{"formula": "amorphous InGaZnO4 of low density (4.75 g/cm³)", "case": "O atom (neighbours Zn at 1.87 Å (which has 3 O), Zn at 1.95 Å (4 O), Ga at 2.04 Å (3 O); 2.96 Å from the defect) at an O vacancy (charge 0; the missing O was bonded to 1 In and 2 Ga; nearest metals Ga at 1.5 Å, In at 1.9 Å, Ga at 2.7 Å, Zn at 3.2 Å and Zn at 3.3 Å), 1 eV broadening, energy scale calibrated to ZnO's measured peak", "xc": "r2SCAN with half a core hole", "remark": "such values missed their lab check; a learned potential made the glass", "oxygen K-edge XAS onset (0.25 Mb cross-section threshold) [eV]": 531.51, "O K-edge XAS centroid (528–548 eV) [eV]": 538.60, "O K-edge NEXAFS peak position (1st of 5) [eV]": 533.2, "O K-edge absorption peak energy (2nd of 5 peaks) [eV]": 536.6, "O K-edge XANES peak position (peak 3 of 5) [eV]": 538.9, "X-ray absorption peak energy Ep (O K edge, 4th of 5 peaks) [eV]": 544.3}